Compound  Space group  Case  Theory  Remark  Result
In3Al5N6P2  P3m1, no. 156  Ge_Al defect (site 2 of 5), 1 out of 15  DFT-HSE06  -  density of states within about 0.4 eV of the Fermi level 0.057 states/eV per atom
A15 Nb3Si  Pm-3n  Cd substituting for Si, 1 in 8  r²SCAN+D3(BJ)-ATM  -  substitution energy 2.44 eV
Pt4Pd4Bi  I4/mmm  -  PET-MAD-S 1.6 (machine-learned potential)  -  elastic constant C44 50.25 GPa; Poisson's ratio (Hill average) 0.390; longitudinal speed of sound in a polycrystal 3.746 km/s; transverse speed of sound in a polycrystal 1.589 km/s; elastic Debye temperature 211.9 K
Mg2Cd2S3Te (11-20)  P3m1, no. 156  10.5 Å thick film  r²SCAN+D3(BJ)  -  ionization energy 5.51 eV
MgSnP  -  slab cut parallel to the (10-11) plane, ~8 Å thick, indexed on the ordered crystal's axes, outermost Sn replaced by Pb  SCAN+rVV10  -  density of states within about 0.2 eV of the Fermi level 0.494 states/eV per atom
Cr2TiO4  C2/c, no. 15  Nb_Ti defect, 1 out of 4  DFT-r2SCAN  -  net spin moment of the cell 1 μB; largest spin moment on one atom 3.126 μB
UHg2 (11-20)  P6/mmm, no. 191  10.1 Å thick film  DFT-PBEsol  -  mean distance to the nearest neighbour 2.917 Å; distance between the film's outermost nuclei 7.935 Å; shortest distance between two atoms 2.852 Å
Y3PtAl3Ge2  P-62m, no. 189  -  DFT-r2SCAN  -  lattice constant a 6.971 Å; lattice constant c 4.229 Å
CuTiZrS4  Imma  -  WC  -  density of states within about 0.4 eV of the Fermi level 0.467 states/eV per atom
Zr5C4O  C2/m, no. 12  N_C defect (site 1 of 2), 1 out of 12  DFT-r2SCAN  -  lattice constant a 5.747 Å; lattice constant b 3.318 Å; lattice constant c 13.64 Å; mean distance from the doped site to its 6 nearest neighbours 2.350 Å; change in volume per atom -0.551 %
AuPd2InSn2  P-3m1  (10-10) surface, 11.9 Å film  r²SCAN+SOC  doubtful: it includes the strain energy of another functional's geometry  surface energy 0.60 J/m2
Sc5Ru4Pt (101)  P4/mmm, no. 123  6.2 Å thick film  DFT-r2SCAN  -  work function 3.35 eV
Ba2Mg6SiGe2  Amm2, no. 38  -  SevenNet-l3i5 (machine-learned potential)  -  volume 26.9 Å³/atom
YSnSe2O  Cmme, no. 67  Zr_Y defect, 1 out of 6  PET-OMat-S (machine-learned potential)  doubtful: it includes the strain energy of another functional's geometry  substitution energy 0.38 eV
La5CoSn  P4/mmm, no. 123  Sn_Co⁰ defect, 28 atoms/cell  DFT-r2SCAN  -  mean outward shift of the defect site's first shell of neighbours 0.249 Å; largest shift of a host atom 0.459 Å
orthorhombic magnesium silicon nitride  Pna2_1, no. 33  Se_N defect (site 2 of 2), doped with 6.25% selenium  WC  -  net spin moment of the cell 1 μB; largest spin moment on one atom 0.291 μB
Ge3Si2C  I-4m2, no. 119  -  rMS-RPBEl  -  density of states within about 0.4 eV of the Fermi level 0.052 states/eV per atom
Al3Ga3P5As  P1, no. 1  -  r²SCAN+D3(BJ)-ATM  -  hole mass (harmonic mean over directions) 0.286 m_e; energy of mixing from Ga6P5As and Al6P5As in the C2 structure 3.831 meV/atom
Ir3InAl2 (110)  P4/mmm, no. 123  10.5 Å thick film  WC  doubtful: it includes the strain energy of another functional's geometry  surface energy 2.01 J/m2
pyrite-type tin dioxide  Pa-3, no. 205  Be_Sn defect, 1 out of 16  DFT-PBEsol  -  substitution energy 3.62 eV
CaMn2As2  P-3m1, no. 164  P_As defect, 1 out of 12  PBE0  -  calculated widest gap near the Fermi level 1.755 eV; calculated gap between filled and empty levels 1.755 eV; net spin moment of the cell 0.000 μB; largest spin moment on one atom 4.443 μB
Y2ZrPd9  P4/mmm, no. 123  -  mTASK  -  density of states within about 0.4 eV of the Fermi level 0.291 states/eV per atom
In3Ga5Se6S2  Pm, no. 6  v_Se⁰ defect (site 5 of 6), vs. pure elements, 32 atoms/cell  optB88-vdW  doubtful: it includes the strain energy of another functional's geometry  formation energy 1.67 eV
Ti10PdPt  C2/m  -  DFT-HSE06  -  elastic Debye temperature 373.3 K